{"compound": "LiHfIrGe", "space_group": "#216", "method": "LAK", "mean electron effective mass [electron masses]": 0.54}
{"compound": "LuAlSi2O7", "space_group": "C2", "method": "BLYP", "mean electron effective mass [electron masses]": 0.46}